crystal, symmetry, functional, remark, result, experiment
Lu2SSe2, Immm, r2SCAN, -, mass per unit volume 6.892 g/cm³; mean NN distance 2.736 Å; lattice constant a 3.890 Å; b 5.567 Å; unit-cell parameter c 12.02 Å; average distance from the Lu site to its 6 nearest neighbors 2.761 Å, -
Ag3AuV, Cmcm, r2SCAN, not the ground state; doubtful, mass per unit volume 11.51 g/cm³; mean NN distance 2.785 Å; lattice constant a 3.937 Å; b 21.27 Å; unit-cell parameter c 3.940 Å; mean bond length at the Au site for 12-fold coordination 2.892 Å, -
Mg2Pt3Sc, P4/mmm, r2SCAN, -, mass per unit volume 11.55 g/cm³; mean NN distance 2.764 Å; lattice constant a 3.307 Å; unit-cell parameter c 8.924 Å; average distance from the Pt site to its 14 nearest neighbors 2.954 Å, -
Cd2SeTe3Zn2, Cm, r2SCAN, -, mass per unit volume 5.629 g/cm³; mean NN distance 2.620 Å; lattice constant a 14.63 Å; b 4.378 Å; unit-cell parameter c 7.644 Å; conventional-cell β 100.0 deg, -
Cu2V, Cmcm, PBEsol, -, mass per unit volume 8.267 g/cm³; mean NN distance 2.502 Å; lattice constant a 7.578 Å; b 4.519 Å; unit-cell parameter c 4.177 Å; average distance from the Cu site to its 10 nearest neighbors 2.555 Å, -
AgHfTi, P4/nmm, r2SCAN, -, mass per unit volume 9.914 g/cm³; mean NN distance 2.840 Å; lattice constant a 3.473 Å; unit-cell parameter c 9.281 Å; average distance from the Ti site to its 14 nearest neighbors 3.074 Å, -
Hg3PbSe3Te, Cm, r2SCAN, -, mass per unit volume 7.893 g/cm³; mean NN distance 2.674 Å; lattice constant a 8.469 Å; b 8.933 Å; unit-cell parameter c 7.447 Å; conventional-cell β 118.8 deg, -
CaF6Sn, P312, r2SCAN, -, mass per unit volume 3.713 g/cm³; mean NN distance 2.009 Å; lattice constant a 5.253 Å; unit-cell parameter c 5.105 Å; average distance from the Ca site to its 6 nearest neighbors 2.262 Å, -
CoHf5, P4/mmm, r2SCAN, -, mass per unit volume 13.23 g/cm³; mean NN distance 2.923 Å; lattice constant a 3.171 Å; unit-cell parameter c 11.87 Å; average Hf-site bond length (first coordination sphere) 3.094 Å, -
NbTa3Te8, R-3m, r2SCAN+D3(BJ), -, mass per unit volume 8.374 g/cm³; mean NN distance 2.789 Å; lattice constant a 7.354 Å; unit-cell parameter c 21.04 Å; average distance from the Te site to its 3 nearest neighbors 2.790 Å, -
1T-MnSe2, -, r2SCAN+rVV10, -, mass per unit volume 5.643 g/cm³; mean NN distance 2.486 Å; lattice constant a 3.573 Å; unit-cell parameter c 5.667 Å; average distance from the Se site to its 3 nearest neighbors 2.486 Å, -
SnWPt2S4Se4, C2/m, r2SCAN+rVV10, -, mass per unit volume 7.324 g/cm³; mean NN distance 2.469 Å; lattice constant a 22.95 Å; b 3.589 Å; unit-cell parameter c 6.484 Å; conventional-cell β 105.1 deg, -
SbScSeTe2, C2/m, r2SCAN+D3(BJ), -, mass per unit volume 5.537 g/cm³; mean NN distance 2.763 Å; lattice constant a 20.17 Å; b 4.044 Å; unit-cell parameter c 7.399 Å; conventional-cell β 95.28 deg, -
Sc4S3, R-3m, r2SCAN+rVV10, -, mass per unit volume 3.470 g/cm³; mean NN distance 2.567 Å; lattice constant a 3.606 Å; unit-cell parameter c 35.18 Å; average distance from the S site to its 6 nearest neighbors 2.580 Å, -
CsF6Rb2Rh, R-3, PBEsol, -, mass per unit volume 4.359 g/cm³; mean NN distance 2.233 Å; lattice constant a 6.738 Å; unit-cell parameter c 15.14 Å; mean bond length at the Cs site for 6-fold coordination 2.840 Å; mean bond length at the Rb site for 6-fold coordination 2.835 Å, -
Heusler GaNbRu2, Fm-3m, r2SCAN, -, mass per unit volume 10.38 g/cm³; mean NN distance 2.666 Å; lattice constant a 6.157 Å; average distance from the Nb site to its 8 nearest neighbors 2.666 Å, -
MgZn4S3Se2, R3m, r2SCAN, -, mass per unit volume 4.186 g/cm³; mean NN distance 2.380 Å; lattice constant a 3.917 Å; unit-cell parameter c 48.35 Å; average distance from the Mg site to its 4 nearest neighbors 2.478 Å, -
HfTaAg, P4/nmm, r2SCAN, -, mass per unit volume 13.74 g/cm³; mean NN distance 2.863 Å; lattice constant a 3.414 Å; unit-cell parameter c 9.686 Å; average distance from the Hf site to its 14 nearest neighbors 3.107 Å, -
CoGe, P6/mmm, r2SCAN, -, mass per unit volume 8.113 g/cm³; mean NN distance 2.402 Å; lattice constant a 4.929 Å; unit-cell parameter c 3.839 Å; average distance from the Co site to its 10 nearest neighbors 2.435 Å, "CoGe (Ni3Sn4 type, C2/m): density 8.24 g/cm³ (pycnometric)"
Au3PS4, P-43m, r2SCAN, -, mass per unit volume 7.368 g/cm³; mean NN distance 2.247 Å; lattice constant a 5.529 Å; average distance from the Au site to its 4 nearest neighbors 2.513 Å, -
Ga4SiGeS2, I-4, HSE06, -, mass per unit volume 4.186 g/cm³; mean NN distance 2.408 Å; lattice constant a 5.577 Å; unit-cell parameter c 11.32 Å; mean bond length at the Ge site for 4-fold coordination 2.417 Å; mean bond length at the Si site for 4-fold coordination 2.388 Å, -
Cs2NbRbSe3Te, Cm, r2SCAN, -, mass per unit volume 4.061 g/cm³; mean NN distance 2.867 Å; lattice constant a 8.517 Å; b 12.08 Å; unit-cell parameter c 7.122 Å; conventional-cell β 115.5 deg, -
W3Fe5, P4/mmm, r2SCAN, -, mass per unit volume 13.17 g/cm³; mean NN distance 2.548 Å; lattice constant a 2.992 Å; unit-cell parameter c 11.70 Å; average Fe-site bond length (first coordination sphere) 2.712 Å, -
AsGa4P2Sb, P-42m, r2SCAN, -, mass per unit volume 4.882 g/cm³; mean NN distance 2.432 Å; lattice constant a 5.671 Å; unit-cell parameter c 5.684 Å; average distance from the Ga site to its 4 nearest neighbors 2.460 Å, -
F6GeMn, P-1, PBEsol, -, mass per unit volume 3.777 g/cm³; mean NN distance 1.851 Å; lattice constant a 5.212 Å; b 5.214 Å; unit-cell parameter c 5.423 Å; average distance from the Ge site to its 6 nearest neighbors 1.817 Å, -
Hg2MoO8W, C2, r2SCAN, -, mass per unit volume 8.156 g/cm³; mean NN distance 1.853 Å; b 6.103 Å; unit-cell parameter c 5.143 Å; conventional-cell β 112.1 deg; mean bond length at the W site for 4-fold coordination 1.840 Å, -
Ga3Rh3Ti3V2W, Imm2, r2SCAN, -, mass per unit volume 8.978 g/cm³; mean NN distance 2.657 Å; lattice constant a 4.363 Å; b 13.08 Å; unit-cell parameter c 6.141 Å; mean bond length at the V site for 8-fold coordination 2.670 Å, -
MgSc2Ti, P4/mmm, r2SCAN, -, mass per unit volume 3.046 g/cm³; mean NN distance 3.063 Å; lattice constant a 3.211 Å; unit-cell parameter c 8.569 Å; average distance from the Ti site to its 12 nearest neighbors 3.080 Å, -
Nb2Sn, Cmmm, r2SCAN, -, mass per unit volume 8.858 g/cm³; mean NN distance 2.895 Å; lattice constant a 4.456 Å; b 13.34 Å; unit-cell parameter c 3.841 Å; average distance from the Nb site to its 12 nearest neighbors 3.011 Å, -
V5W3, Cmmm, r2SCAN, -, mass per unit volume 11.81 g/cm³; mean NN distance 2.629 Å; lattice constant a 6.096 Å; b 8.616 Å; unit-cell parameter c 4.315 Å; average V-site bond length (first coordination sphere) 2.734 Å, -
MgCdZn2TeS3, Cm, r2SCAN, -, mass per unit volume 4.263 g/cm³; mean NN distance 2.436 Å; lattice constant a 8.067 Å; b 8.152 Å; unit-cell parameter c 5.819 Å; conventional-cell β 90.11 deg, -
MoFeCoPb, F-43m, r2SCAN, -, mass per unit volume 11.79 g/cm³; mean NN distance 2.674 Å; lattice constant a 6.175 Å; average distance from the Mo site to its 8 nearest neighbors 2.674 Å, -